First-principles data

Crystal  Symmetry  Theory  Result
orthorhombic Zr$_{2}$Ti$_{2}$VN$_{5}$  Imm2  DFT (PBEsol)  cell length a 3.065 angstrom; b 4.361 angstrom; lattice constant c 15.29 angstrom; ρ 6.486 g/cm3; average nearest-neighbor distance 2.131 angstrom; mean interatomic distance between zirconium and its 6 nearest neighbouring atoms 2.200 angstrom
trigonal InGa$_{2}$PAs$_{2}$  P3m1  DFT (r2SCAN)  cell length a 4.058 angstrom; lattice constant c 9.994 angstrom